DFT results

With RPBE//r²SCAN+rVV10, we obtain for the etch step (*O)2SiF2 + COF2(g) → (*O)SiF3 + *OCOF (COF2 breaking the Si-O back bond) on α-quartz SiO2(0001) surface with 9.7 F atoms/nm² (simulation box with 1.44 nm² in-plane area) (remark: r2SCAN+rVV10 missed its lab check on barriers) a forward barrier from the adsorbed state of 2.94 eV, an ETS (relative to separated reactants) of 3.05 eV, an Ea,rev of 1.57 eV and a largest energy rise from any state to a later one on the reaction profile (overall barrier) of 3.05 eV.

With HSE06-D3(BJ)//r²SCAN+rVV10 with a CCSD(T) cluster correction, we obtain for the etch step (*Si)SiH(OH)2 + HF(g) → *SiH + SiHF(OH)2(g) (HF breaking the last Si-Si back bond) on (111) surface of silicon with every outermost atom terminated by a single hydrogen atom (simulation box with 1.15 nm² in-plane area) (remark: r2SCAN+rVV10 missed its lab check on barriers) a forward barrier from the adsorbed state of 1.82 eV, an ETS (relative to separated reactants) of 1.43 eV and an activation energy of the reverse reaction starting from the adsorbed products of 3.03 eV.